We ran an optimally tuned hybrid (PBE-based) on 8H-SiC and found that its theoretical direct–fundamental bandgap difference (optimally tuned hybrid functional) is 1.20 eV, its optimally tuned short-range exact-exchange fraction is 26.1 % and its position variance ⟨r²⟩ − ⟨r⟩² of the tuning Wannier function is 2.07 Å².